Calculated properties

Within DFT (r2SCAN), Cs4IrSO3 (Cm) is found to have an enthalpy of formation of -1.22 eV/atom.
Within MACE-MPA-0 (machine-learned potential), La5As3PSb (Cm) is found to have an enthalpy of formation of -1.50 eV/atom.